Computed values

Crystal	System	Theory	Remark	NQCC C_Q for ²H [MHz]	EFG tensor asymmetry
amorphous InGaZnO4 of low density (5.24 g/cm³)	H atom (neighbours Ga at 1.62 Å (which has 3 O), Zn at 1.77 Å (4 O); nearest O at 2.50 and 2.60 Å) at interstitial H (charge -1; as H on metal; nearest metals Ga at 1.6 Å, Zn at 1.8 Å, Ga at 3.0 Å, Zn at 3.2 Å and Ga at 3.3 Å)	LAK on r2SCAN geometries	such values missed their lab check, which had only other elements; a learned potential made the glass; usually not the lowest form at this charge	0.071	0.39